r²SCAN on HSE06 geometries run on h-BN (space group P6_3/mmc, #194), Be–vacancy defect pair (Be_B–Vac_N), at the measured lattice, charge -1, spin 1/2, about C2v symmetry, nucleus: B with 3 N at 1.40 to 1.46 Å, 2.59 Å from the atom with the most spin, mean of 2 alike finished: e²qQ/h for ¹¹B = 3.71 MHz, net spin within the atom's Voronoi cell = 0.020 electrons